First-principles data

B3PW91 gives Pd2SiGeS6 (space group Cm) (remark: doubtful: it includes the strain energy of another functional's geometry) an alloy formation enthalpy from the C2/m parent compounds PdGeS3 and PdSiS3 of 0.791 meV per atom.